Q: What does HSE give for a Ge-vacancy complex (V_C–Ge_C) in C [Fd-3m] (charge +1, spin 1/2, about C2h symmetry, nucleus: C with 4 C at 1.53 to 1.56 Å, 1.53 Å from the atom with the most spin, mean of 2 alike)?
A: The principal ¹³C hyperfine value (smallest in size) is -6.52 MHz, the principal ¹³C hyperfine value (middle in size) is -8.50 MHz, the principal ¹³C hyperfine value (largest in size) is -9.20 MHz and the core-polarization part of the isotropic ¹³C hyperfine coupling is 0.48 MHz.